Computed values

formula & symmetry & case & theory & remark & result & measured \\
\hline
Nb$_2$Mo$_2$C$_3$ & C2/m & isolated Sn solute atom & DFT-r2SCAN & - & heat of solution of Sn 3.61 eV; heat of solution of Sn at saturation 3.61 eV; change of volume by one atom of Sn 3.7 Å³ & - \\
V4Ge2C & Pbam & - & DFT-r2SCAN & - & magnetic moment 0.0 μB/atom & - \\
PtIn$_6$Ga$_2$O$_8$ & Fm$\bar{3}$m & neutral Va$_{\mathrm{O}}$ defect, O-rich chemical potentials & DFT-r2SCAN & - & formation energy 4.7 eV & - \\
AlTeBr & Pnma & - & r2SCAN+rVV10 & - & formation energy -0.9 eV/atom & - \\
AgAlTeSe & Cc & - & DFT-r2SCAN & - & electronic permittivity by r2SCAN 6.92 & - \\
Fe3Zn4 & I4/mmm & - & DFT-r2SCAN & - & formation energy 0.0 eV/atom & - \\
MgZnTe$_2$ & P$\bar{4}$m2 & (112) surface & RPBE & relaxed again to a volume 8% larger than its try's & adsorption energy of CO by RPBE -0.26 eV & - \\
Ca$_{23}$ZnTi$_4$O$_{32}$ & Cmmm & - & r2SCANh & - & formation energy -3.2 eV/atom & - \\
spinel cadmium gallate & Fd$\bar{3}$m & - & r2SCAN+rVV10 & - & formation energy -1.9 eV/atom & formation enthalpy = -324.1 kcal/mol (298 K) \\
BiPtSe & P2$_1$3 & (100) surface & the study of adsorption in BEEF-vdW (on RPBE's structures) & - & spread of the adsorption energy of O over BEEF-vdW's ensemble 0.34 eV; spread of the adsorption energy of OOH over BEEF-vdW's ensemble 0.33 eV; spread of the adsorption energy of O less that of OOH over BEEF-vdW's ensemble 0.30 eV & - \\
Ca15PbGe16O48 & Cm & (11-1) surface & DFT-r2SCAN & perhaps lowered by a distortion & surface energy 1.3 J/m2 & - \\
GdLuO3 & Pnma & - & DFT-r2SCAN & - & largest atomic moment 6.85 μB; magnetisation 0.00 T; lead of parallel spins over the best other order -1 meV per magnetic atom & - \\